Simulation summary

crystal	system	functional	remark	result
SiF₃-CH=CH₂ Si-C bond cleaved by HF₂⁻ in water (cluster model of an as-made or plasma-treated low-k film)	3 further explicit waters, etchant at 1 mol/L, associative path	ωB97M-V/SMD//B3LYP-D4	this method missed its lab check	electronic energy of the reactant complex relative to the separated reactants -23.3 kJ/mol; electronic energy of the first intermediate relative to the separated reactants (adduct) -73.4 kJ/mol; electronic energy of the second transition state relative to the separated reactants (Si-F forms and H transfer) -46.6 kJ/mol; electronic energy of the second intermediate relative to the separated reactants (adduct) -66.1 kJ/mol; electronic energy of the third transition state relative to the separated reactants (Si-C breaks and H transfer) 13.7 kJ/mol; electronic energy of the product complex relative to the separated reactants -204.8 kJ/mol
the aqueous cleavage of the Hf-O bond of Hf(OH)F2-OHf(OH)3 (a cluster model of HfO2) by HF2⁻	3 further explicit waters, etchant at 1 mol/L, a path on which the metal first binds the new group	ωB97M-V/SMD//B3LYP-D4	this method missed its lab check; includes the metal's uptake of water; the metal may hold too few waters; forms with a further bridge, which can be much lower, were left out	electronic energy of the reactant complex relative to the separated reactants -182.6 kJ/mol; electronic energy of the first transition state relative to the separated reactants (Hf-F forms and H transfer) -164.8 kJ/mol; electronic energy of the first intermediate relative to the separated reactants (with the bond whole and a new group other than water on the metal) -245.8 kJ/mol; electronic energy of the second transition state relative to the separated reactants (Hf-F forms and H transfer) -210.6 kJ/mol; electronic energy of the second intermediate relative to the separated reactants (with the bond whole and a new group other than water on the metal) -281.7 kJ/mol; electronic energy of the third transition state relative to the separated reactants (Hf-O breaks) -228.5 kJ/mol
aqueous cleavage of the Si-H bond of Si(OSiH3)2(SiH3)-H (a cluster model of silicon's native oxide) by F⁻ with NH4⁺	3 further explicit waters, etchant at 1 mol/L, its parts already together, associative path	ωB97M-V/SMD//B3LYP-D4	this method missed its lab check	electronic energy of the reactant complex relative to the separated reactants -48.1 kJ/mol; electronic energy of the first transition state relative to the separated reactants (Si-F forms) -30.3 kJ/mol; electronic energy of the intermediate relative to the separated reactants (adduct) -52.1 kJ/mol; electronic energy of the second transition state relative to the separated reactants (Si-N forms, Si-H breaks and H transfer) 13.1 kJ/mol; electronic energy of the product complex relative to the separated reactants -116.3 kJ/mol
aqueous reaction Si(NH₂)(OH)₂-N(SiH₃)₂ + F⁻ + NH₄⁺ (Si–N cleavage, silicon nitride cluster model)	3 further explicit waters, etchant at 1 mol/L, its parts already together, associative path	ωB97M-V/SMD//B3LYP-D4	this method missed its lab check	electronic energy of the reactant complex relative to the separated reactants -56.6 kJ/mol; electronic energy of the first transition state relative to the separated reactants (Si-F forms and H transfer) -21.2 kJ/mol; electronic energy of the first intermediate relative to the separated reactants (adduct) -72.0 kJ/mol; electronic energy of the second transition state relative to the separated reactants (Si-O forms and H transfer) -31.5 kJ/mol; electronic energy of the second intermediate relative to the separated reactants (adduct) -73.0 kJ/mol; electronic energy of the third transition state relative to the separated reactants (H transfer) -33.2 kJ/mol
wet-etch step in which aqueous OH⁻ breaks the Ge-O bond of the SiGe oxide model Ge(OH)₃-OSiH₃	4 further explicit waters, etchant at 1 mol/L, associative path	ωB97M-V/SMD//B3LYP-D4	this method missed its lab check	electronic energy of the reactant complex relative to the separated reactants -91.3 kJ/mol; electronic energy of the first transition state relative to the separated reactants (Ge-O forms) -60.4 kJ/mol; electronic energy of the first intermediate relative to the separated reactants (adduct) -63.1 kJ/mol; electronic energy of the second transition state relative to the separated reactants (H transfer) -64.0 kJ/mol; electronic energy of the second intermediate relative to the separated reactants (adduct) -114.8 kJ/mol; electronic energy of the third transition state relative to the separated reactants (Ge-O breaks) -79.5 kJ/mol
aqueous reaction Si(NHSiH₃)(NH₂)₂-NH₂ + H₂PO₄⁻ (Si–N scission, SiN_x cluster model)	3 further explicit waters, etchant at 1 mol/L, associative path	ωB97M-V/SMD//B3LYP-D4	this method missed its lab check	electronic energy of the reactant complex relative to the separated reactants -47.5 kJ/mol; electronic energy of the first transition state relative to the separated reactants (Si-O forms) -40.9 kJ/mol; electronic energy of the intermediate relative to the separated reactants (adduct) -97.0 kJ/mol; electronic energy of the second transition state relative to the separated reactants (Si-N breaks) -79.2 kJ/mol; electronic energy of the product complex relative to the separated reactants -115.1 kJ/mol
H₃PO₄ pathway for Si–O cleavage of the SiO_xN_y model cluster Si(OH)₃-OSi(NH₂)₃ in water	3 further explicit waters, etchant at 1 mol/L, associative path	ωB97M-V/SMD//B3LYP-D4	this method missed its lab check	electronic energy of the reactant complex relative to the separated reactants -99.0 kJ/mol; electronic energy of the first transition state relative to the separated reactants (Si-O forms) -63.8 kJ/mol; electronic energy of the intermediate relative to the separated reactants (adduct) -72.4 kJ/mol; electronic energy of the second transition state relative to the separated reactants (Si-O breaks and 2 H transfers) -33.3 kJ/mol; electronic energy of the product complex relative to the separated reactants -87.8 kJ/mol
aqueous Si–O hydrolysis (cluster: Si(OH)₂F-OSiH₃, model for: SiO₂, reagent: H2O, assisting species: H₃PO₄)	3 further explicit waters, etchant at 1 mol/L, associative path	ωB97M-V/SMD//B3LYP-D4	this method missed its lab check	electronic energy of the reactant complex relative to the separated reactants -52.3 kJ/mol
hydrolysis of the Si–Ge bond in the SiGe cluster model Si(GeH₃)(SiH₃)(OH)-GeH₃ by H2O in aqueous solution	3 further explicit waters, in pure water, direct path with no adduct	ωB97M-V/SMD//B3LYP-D4	this method missed its lab check	electronic energy of the reactant complex relative to the separated reactants -34.2 kJ/mol; electronic energy of the first transition state relative to the separated reactants (Si-O forms, Si-Ge breaks and 2 H transfers) 43.7 kJ/mol; electronic energy of the intermediate relative to the separated reactants (with the bond broken and a new group on the center) 26.1 kJ/mol; electronic energy of the second transition state relative to the separated reactants (2 H transfers) 48.4 kJ/mol; electronic energy of the product complex relative to the separated reactants -96.4 kJ/mol
Ge–Ge bond scission by NH₂O⁻ in water for the germanium model cluster GeH(GeH₃)(OH)–GeH₃	3 further explicit waters, etchant at 1 mol/L, associative path	ωB97M-V/SMD//B3LYP-D4	this method missed its lab check	electronic energy of the reactant complex relative to the separated reactants -54.5 kJ/mol; electronic energy of the first intermediate relative to the separated reactants (adduct) -53.2 kJ/mol; electronic energy of the second intermediate relative to the separated reactants (with the bond broken and a new group on the center) -9.8 kJ/mol; electronic energy of the third transition state relative to the separated reactants (H transfer) 33.8 kJ/mol; electronic energy of the product complex relative to the separated reactants -45.4 kJ/mol
aqueous Ge–Si hydrolysis (cluster: Ge(OH)₃-SiH₃, model for: SiGe, reagent: H2O, assisting species: NH₃)	3 further explicit waters, etchant at 1 mol/L, associative path	ωB97M-V/SMD//B3LYP-D4	this method missed its lab check	electronic energy of the reactant complex relative to the separated reactants -48.6 kJ/mol; electronic energy of the first transition state relative to the separated reactants (Ge-O forms and H transfer) -21.4 kJ/mol; electronic energy of the first intermediate relative to the separated reactants (adduct) -37.9 kJ/mol; electronic energy of the second transition state relative to the separated reactants (Ge-Si breaks) 59.5 kJ/mol; electronic energy of the second intermediate relative to the separated reactants (with the bond broken and a new group on the center) 48.0 kJ/mol; electronic energy of the third transition state relative to the separated reactants (H transfer) 60.5 kJ/mol
OH⁻-mediated W–O bond scission in the WO₃ model cluster WO₂(OH)-OWO₂OH in water	2 further explicit waters, etchant at 1 mol/L, hydrolysis	ωB97M-V/SMD//B3LYP-D4	this method missed its lab check; includes the metal's uptake of water; the metal may hold too few waters; forms with a further bridge, which can be much lower, were left out	electronic energy of the reactant complex relative to the separated reactants -209.7 kJ/mol
aqueous oxidation of the Si-Si bond of SiH(OSiH3)(SiH3)-SiH3 (a cluster model of silicon's native oxide) by H2SO5	3 further explicit waters, etchant at 1 mol/L, its parts already together, multistep oxidation	ωB97M-V/SMD//B3LYP-D4	this method missed its lab check	electronic energy of the reactant complex relative to the separated reactants -26.4 kJ/mol; electronic energy of the first transition state relative to the separated reactants (Si-O forms and H transfer) 56.3 kJ/mol; electronic energy of the intermediate relative to the separated reactants (adduct) 34.1 kJ/mol; electronic energy of the second transition state relative to the separated reactants (Si-O forms, Si-Si breaks, O-O breaks and H transfer) 56.0 kJ/mol; electronic energy of the product complex relative to the separated reactants -571.5 kJ/mol
B(OH)₂-OSi(OH)₃ + HF reaction in water (B–O cleavage, borosilicate glass cluster model)	1 further explicit water, etchant at 1 mol/L, associative path	ωB97M-V/SMD//B3LYP-D4	this method missed its lab check	electronic energy of the reactant complex relative to the separated reactants -27.8 kJ/mol; electronic energy of the first transition state relative to the separated reactants (B-F forms and H transfer) 6.0 kJ/mol; electronic energy of the first intermediate relative to the separated reactants (adduct) -3.9 kJ/mol; electronic energy of the second transition state relative to the separated reactants (H transfer) 8.9 kJ/mol; electronic energy of the second intermediate relative to the separated reactants (adduct) -41.9 kJ/mol; electronic energy of the third transition state relative to the separated reactants (2 H transfers) 3.6 kJ/mol
OH⁻-mediated Ge–O bond scission in the GeO model cluster Ge(OH)-OGeOH in water	3 further explicit waters, etchant at 1 mol/L, associative path	ωB97M-V/SMD//B3LYP-D4	this method missed its lab check	electronic energy of the reactant complex relative to the separated reactants -56.0 kJ/mol; electronic energy of the first transition state relative to the separated reactants (Ge-O forms and H transfer) -49.9 kJ/mol; electronic energy of the first intermediate relative to the separated reactants (adduct) -128.8 kJ/mol; electronic energy of the second transition state relative to the separated reactants (2 H transfers) -56.0 kJ/mol; electronic energy of the second intermediate relative to the separated reactants (adduct) -88.8 kJ/mol; electronic energy of the third transition state relative to the separated reactants (Ge-O breaks) -49.9 kJ/mol
aqueous cleavage of the Si-H bond of SiH-H on an edge of a ten-atom cage cut from silicon and capped with H, as on a (100) face (a cluster model of silicon) by HF2⁻ with NH4⁺	3 further explicit waters, etchant at 1 mol/L, its parts already together, associative path	ωB97M-V/SMD//B3LYP-D4	this method missed its lab check	electronic energy of the reactant complex relative to the separated reactants -22.7 kJ/mol; electronic energy of the first transition state relative to the separated reactants (Si-F forms and 2 H transfers) 19.1 kJ/mol; electronic energy of the intermediate relative to the separated reactants (adduct) 1.7 kJ/mol; electronic energy of the second transition state relative to the separated reactants (Si-H breaks and H transfer) 28.2 kJ/mol; electronic energy of the product complex relative to the separated reactants -51.0 kJ/mol
aqueous reaction Si(OH)₃-NHSiH₃ + OH⁻ (Si–N scission, SiN_x cluster model)	no further explicit waters, etchant at 1 mol/L, associative path	ωB97M-V/SMD//B3LYP-D4	this method missed its lab check; with so few waters the separated reactants lie too high, so the etchant seems too reactive	electronic energy of the reactant complex relative to the separated reactants -83.3 kJ/mol; electronic energy of the first transition state relative to the separated reactants (Si-O forms) -33.1 kJ/mol; electronic energy of the intermediate relative to the separated reactants (adduct) -85.8 kJ/mol; electronic energy of the second transition state relative to the separated reactants (Si-N breaks and H transfer) -19.6 kJ/mol; electronic energy of the product complex relative to the separated reactants -102.2 kJ/mol
breaking of the Si-O bond in a cluster model of SiO₂, SiF₃-OSi(OH)₃, on reaction with F⁻ in the aqueous phase	2 further explicit waters, etchant at 1 mol/L, associative path	ωB97M-V/SMD//B3LYP-D4	this method missed its lab check	electronic energy of the reactant complex relative to the separated reactants -66.3 kJ/mol; electronic energy of the first intermediate relative to the separated reactants (adduct) -125.5 kJ/mol; electronic energy of the second transition state relative to the separated reactants (Si-O forms) -102.3 kJ/mol; electronic energy of the second intermediate relative to the separated reactants (adduct) -124.8 kJ/mol; electronic energy of the third transition state relative to the separated reactants (2 H transfers) -80.2 kJ/mol; electronic energy of the third intermediate relative to the separated reactants (adduct) -100.6 kJ/mol
Si-O bond breaking by aqueous HF/H₃PO₄ etchant in the Si(CH₃)(OH)₂-OSi(OH)₃ cluster model of low-k carbon-doped oxide	3 further explicit waters, etchant at 1 mol/L, its parts already together, associative path	ωB97M-V/SMD//B3LYP-D4	this method missed its lab check	electronic energy of the reactant complex relative to the separated reactants -62.7 kJ/mol; electronic energy of the first transition state relative to the separated reactants (Si-F forms and H transfer) -17.8 kJ/mol; electronic energy of the intermediate relative to the separated reactants (adduct) -34.1 kJ/mol; electronic energy of the second transition state relative to the separated reactants (Si-O breaks and H transfer) -27.9 kJ/mol; electronic energy of the product complex relative to the separated reactants -66.6 kJ/mol
aqueous cleavage of the Si-H bond of SiF3-H by F⁻ with NH4⁺	3 further explicit waters, etchant at 1 mol/L, its parts already together, associative path	ωB97M-V/SMD//B3LYP-D4	this method missed its lab check	electronic energy of the reactant complex relative to the separated reactants -20.6 kJ/mol; electronic energy of the first intermediate relative to the separated reactants (adduct) -93.2 kJ/mol; electronic energy of the second transition state relative to the separated reactants (Si-O forms) -76.0 kJ/mol; electronic energy of the second intermediate relative to the separated reactants (adduct) -88.6 kJ/mol; electronic energy of the third transition state relative to the separated reactants (Si-H breaks and 3 H transfers) -22.1 kJ/mol; electronic energy of the product complex relative to the separated reactants -153.2 kJ/mol
Ge-Ge bond-breaking step in germanium etching by aqueous F⁻ (cluster model GeH₂(GeH₃)-GeH₃)	2 further explicit waters, etchant at 1 mol/L, direct path with no adduct	ωB97M-V/SMD//B3LYP-D4	this method missed its lab check	electronic energy of the reactant complex relative to the separated reactants -19.2 kJ/mol; electronic energy of the first intermediate relative to the separated reactants (with the bond broken and a new group on the center) 69.3 kJ/mol; electronic energy of the second intermediate relative to the separated reactants (with the bond broken and a new group on the center) 72.3 kJ/mol; electronic energy of the third transition state relative to the separated reactants (H transfer) 101.6 kJ/mol; electronic energy of the product complex relative to the separated reactants 11.4 kJ/mol
aqueous cleavage of the Ge-Ge bond of GeH-Ge at a corner of a ten-atom cage cut from germanium and capped with H, as on a (111) face (a cluster model of germanium) by HF	3 further explicit waters, etchant at 1 mol/L, dissociative path	ωB97M-V/SMD//B3LYP-D4	this method missed its lab check	electronic energy of the reactant complex relative to the separated reactants -27.0 kJ/mol; electronic energy of the first transition state relative to the separated reactants (Ge-Ge breaks and H transfer) 144.5 kJ/mol; electronic energy of the intermediate relative to the separated reactants (with the bond broken and nothing in its place) 112.7 kJ/mol; electronic energy of the second transition state relative to the separated reactants (Ge-F forms) 129.8 kJ/mol; electronic energy of the product complex relative to the separated reactants -0.4 kJ/mol
the aqueous cleavage of the Si-O bond of Si(OH)2F-OSi(OH)3 (a cluster model of SiO2) by HF	4 further explicit waters, etchant at 1 mol/L, associative path	ωB97M-V/SMD//B3LYP-D4	this method missed its lab check	electronic energy of the reactant complex relative to the separated reactants -65.4 kJ/mol; electronic energy of the first transition state relative to the separated reactants (Si-F forms) -51.2 kJ/mol; electronic energy of the first intermediate relative to the separated reactants (adduct) -72.7 kJ/mol; electronic energy of the second transition state relative to the separated reactants (H transfer) -45.4 kJ/mol; electronic energy of the second intermediate relative to the separated reactants (adduct) -53.2 kJ/mol; electronic energy of the third transition state relative to the separated reactants (Si-O breaks) -44.6 kJ/mol
Ge-H bond cleavage of cluster GeH₂(GeH₃)-H (Ge model) by HF₂⁻(aq) with NH₄⁺(aq)	3 further explicit waters, etchant at 1 mol/L, its parts already together, direct path with no adduct	ωB97M-V/SMD//B3LYP-D4	this method missed its lab check	electronic energy of the reactant complex relative to the separated reactants -24.8 kJ/mol; electronic energy of the transition state relative to the separated reactants (Ge-F forms, Ge-H breaks and H transfer) 80.4 kJ/mol; electronic energy of the product complex relative to the separated reactants -18.2 kJ/mol